formula	symmetry	method	remark	ΔH_mix relative to PtAg₃ (Pm3̄m) and PtAu₃ (Pm3̄m) [meV per atom]
PtAg₂Au	P4/mmm	EAM (force field)	doubtful: the cell and its end members may not have kept one structure	-26.52
Pt₂Ag₃Au₃	Fmmm	PBEsol	doubtful: the cell and its end members may not have kept one structure	-35.55